Calculated properties

[r2SCAN+rVV10] Sn2Ge2Sb5 (space group P-3m1): energy of formation = 0.07 eV/atom
[r²SCAN] ZrFe4Si2 (space group Pnnm), (130) surface: surface energy = 2.16 J/m2
[r2SCAN+DMFT at 600 K with a fixed double counting, paramagnetic] Ru8VTi3Ge4 (space group Pm-3m), double counting: fixed, bands: r2scan, kelvin: 600: paramagnet's gap by DMFT = 0.0 eV, paramagnet's largest lasting local moment along one axis by DMFT = 0.98 μB, largest instantaneous local moment along one axis by DMFT = 1.94 μB
[r2SCAN+U] BaFe3AsO7 (space group R-3m): largest atomic moment = 3.71 μB, magnetisation = 0.00 T, lead of parallel spins over the best other order = -201 meV per magnetic atom
[r²SCAN] Sn3Si (space group I-42d): energy of formation = 0.09 eV/atom
[r²SCAN] VTiAgO5 (space group P-1): energy of formation = -2.38 eV/atom
[r²SCAN] MgSc2NbO5N (space group P1): calculated band gap = 3.23 eV
[r²SCAN] CrZn3Cs4O8 (space group P-4): density = 4.98 g/cm³, energy above competing phases = 118 meV/atom, cohesive energy = 3.78 eV/atom
[r²SCAN] Cu2Sr3O4 (space group Pmmn), nonmagnetic calculation: energy of formation = -2.13 eV/atom
[PBEsol+DMFT at 600 K with a fixed double counting, paramagnetic] Co7H (space group R-3m), double counting: fixed, kelvin: 600: paramagnet's gap by DMFT = 0.0 eV, mass enhancement by DMFT = 2.10, electronic heat capacity coefficient γ by DMFT, per formula unit = 97.6 mJ/(mol K²), paramagnet's largest lasting local moment along one axis by DMFT = 0.80 μB, largest instantaneous local moment along one axis by DMFT = 1.63 μB
[AFQMC on cohesion (against r2SCAN+rVV10)] BeGeAs2 (space group I-42d): correction by AFQMC to the cohesive energy = -0.14 eV per atom
[r²SCAN] hollandite-type Cr4KO8: shear modulus = 59 GPa, Young's modulus = 158 GPa
[r²SCAN] Cu3YO6 (space group C2/m): density = 4.85 g/cm³, energy above competing phases = 145 meV/atom, cohesive energy = 4.61 eV/atom
[r²SCAN] In2Ca2SrN4 (space group C2/m): net moment = 0.00 μB/atom
[r²SCAN] Ge3MoN3 (space group P6_3/mmc): density = 6.29 g/cm³, energy above competing phases = 507 meV/atom, cohesive energy = 4.27 eV/atom, states at Fermi level = 0.27 per eV per atom
[r2SCAN+U+rVV10] ZrFeF7 (space group Immm): energy of formation = -3.41 eV/atom